Simulation summary

Task: estimate the rigid-ion Morse (force field) result for TiSiO4 (Cmmm, #65).
Answer: bulk modulus 268 GPa

Task: estimate the PET-OMat-S (machine-learned potential) result for the hafnium manganese nitride Hf2Mn2N (Cmmm, #65) (on the lattice of Hf2Ti2N).
Answer: bulk modulus 77 GPa

Task: estimate the PET-OMat-S (machine-learned potential) result for the W-Cu-Ni compound WCuNi6 (P4/mmm, #123).
Answer: bulk modulus 209 GPa

Task: estimate the PET-OMat-S (machine-learned potential) result for Y2HgAl (P4/mmm) (on the lattice of Y2ZnAl).
Answer: bulk modulus 81 GPa